{"compound": "Cd2Hg4Se5S", "space_group": "Cm", "method": "HSEsol", "remark": "doubtful: it includes the strain energy of another functional's geometry", "ΔE_mix vs. Cmc21 CdHg2S3 and Cmc21 CdHg2Se3 [meV atom⁻¹]": -0.398}